When Cu4Ge2SSeTe4 (Cm) is calculated with hybrid DFT (HSE06) (remark: doubtful: it includes the strain energy of another functional's geometry), the ΔH_mix relative to Cu2GeSeTe2 (Imm2) and Cu2GeSTe2 (Imm2) is 1.937 meV per atom.
We ran BEEF-vdW on Nb_Zr in N2Sc3Sn2Zr (P3m1) (1 in 4) (remark: doubtful: it includes the strain energy of another functional's geometry) and found that its ΔE_sub is 1.06 eV.
When a neutral As interstitial in Ga6Al2N5As3 (P1) (32-atom cell) is calculated with DFT (PBEsol), the density of electronic states g(E) within roughly 0.4 eV on either side of the Fermi level is 0.103 states/eV per atom.
We ran DFT (LDA) on Ga2InSSeTe (Cm) (remark: doubtful: it includes the strain energy of another functional's geometry) and found that its ΔH_mix relative to InGa2Te2Se (Cm) and InGa2S2Se (Cm) is 8.879 meV per atom.
When CaSn2Te3(10-10) (P-3m1) (3.9 Å film) is calculated with r2SCAN+rVV10, the E_vac − E_VBM is 4.87 eV.
When a neutral Ga vacancy in Sc3RuRh2Ga3 (P-62m) (27-atom cell) is calculated with DFT (PBEsol), the density of electronic states g(E) within roughly 0.4 eV on either side of the Fermi level is 0.663 states/eV per atom.
We ran DFT (LDA) on a sheet of W2Mo3S2Se8 and found that its E_vac − E_VBM is 5.58 eV.
When a nanosheet of BrLuO (R-3m) (1 layer) is calculated with DFT (LDA), the computed direct gap Eg,dir is 3.874 eV.
When AgCu7 (P4/mmm) is calculated with EAM (force field), the frequency of the lowest Γ-point optical mode (negative values denote imaginary frequencies) is 63.33 cm⁻¹.
We ran DFT (r2SCAN) on a thin film exposing the (0001) face of CoNi2 (about 12 Å thick ({111} on the underlying cubic axes), with Pt for the outermost Ni) and found that its E_vac − EF is 4.97 eV.
When Au2InSb(11-20) (P-6m2) (8.6 Å film) is calculated with MACE-MPA-0 (machine-learned potential), the surface energy per unit area is 0.50 J m-2.
We ran rev-vdW-DF2 on Ir2MgSn2 (P2/c) and found that its density of electronic states g(E) within roughly 0.4 eV on either side of the Fermi level is 0.408 states/eV per atom.
We ran DFT (PBEsol) on Pt_Cu (site 3 of 4) in Cu3Ni (R-3m) (4.17% Pt) and found that its density of electronic states g(E) within roughly 0.4 eV on either side of the Fermi level is 0.658 states/eV per atom.
When S2Sb6Se2Te5 (C2/m) is calculated with HSE06+D3(BJ), the computed band gap Eg is 0.55 eV.
We ran DFT (PBEsol) on MgSeTe3Zn3 (Pmm2) (remark: doubtful) and found that its harmonic average of the effective mass of holes over crystal directions is 0.242 m_e.
We ran OFR2 on C4S4V7Zr (C2/m) (close pair) and found that its density of electronic states g(E) within roughly 0.4 eV on either side of the Fermi level is 0.676 states/eV per atom.
We ran r2SCAN+D3(BJ) on As substituting for S in CsAcS2 (R-3m) (1 in 14) and found that its computed max. energy gap near EF is 1.499 eV and its computed E_gap (HOMO-LUMO) is 0.490 eV.
We ran r2SCAN+SOC on Ga_Au in As2AuGe (I-42d) (1 in 8) and found that its density of electronic states g(E) within roughly 0.4 eV on either side of the Fermi level is 0.354 states/eV per atom.
We ran DFT (PBEsol) on Ga3HfZn3 (R-3m) and found that its volume is 17.4 A^3/atom.
When La4PPdSe2 (P2/m) is calculated with HISS, the computed band gap Eg is 0.00 eV.
When a (100) film of SrMg2Ir2 (about 11 Å thick (on the ordered crystal's own axes), with Co for the outermost Ir) is calculated with DFT (r2SCAN), the density of electronic states g(E) within roughly 0.2 eV on either side of the Fermi level is 0.520 states/eV per atom, the spin polarization near the Fermi level is -13.67 % and the largest atomic spin magnetic moment is 1.831 μB.
We ran r2SCAN+D3(BJ) on a nanosheet of Hf3PtSe8 (C2/m) (1 layer) and found that its ΔEf is -1.15 eV per atom.
When a neutral Li interstitial in Ba2ZnN2 (I4/mmm) (25-atom cell, from the pure elements) is calculated with DFT (LDA) (remark: doubtful: it includes the strain energy of another functional's geometry), the E_f is 0.42 eV.
We ran DFT (PBEsol) on HfO8SiTi2 (Cmmm) and found that its computed band gap Eg is 1.76 eV.
When L12 Pd3V(111) (11.1 Å film) is calculated with r2SCAN+rVV10, the computed band gap Eg is 0.00 eV.
We ran hybrid DFT (HSE06) on Al3Ge2La3Rh(10-10) (P-62m) (6.2 Å film) and found that its computed band gap Eg is 0.00 eV.
We ran HSEsol on Au6Ba2MgSi(10-10) (R-3m) (7.8 Å film) and found that its computed band gap Eg is 0.00 eV.
We ran DFT (r2SCAN) on Ge_Ti (6-fold site) in OTi (P-62m) (1 in 18) and found that its unit-cell edge length a is 4.987 angstrom, its c lattice constant is 2.920 angstrom, its doped-site bond distance d_avg, averaged over the 6 nearest neighbours is 2.284 angstrom and its change in average atomic volume is 2.210 %.
We ran PBEsol+DMFT on Ni substituting for Pt (site 1 of 4) in V2Pt9Ga (P4/mmm) (11.1% Ni) and found that its maximum PM-phase persistent d-shell moment is 1.101 μB and its largest instantaneous d-shell magnetic moment is 2.095 μB.
When BC5Si4Ti10 (P2/m) is calculated with r2SCAN+D3(BJ)-ATM, the density of electronic states g(E) within roughly 0.4 eV on either side of the Fermi level is 0.319 states/eV per atom.
We ran DFT (r2SCAN) on Al3AsGaP3(11-20) (P3m1) (9.7 Å film) and found that its conduction band minimum below the vacuum level is 3.80 eV.
When a neutral O interstitial in Cs2LiRhCl6 (P-3m1) (30-atom cell) is calculated with DD-r2SCANH+SOC, the computed max. energy gap near EF is 5.349 eV and the computed E_gap (HOMO-LUMO) is 5.349 eV.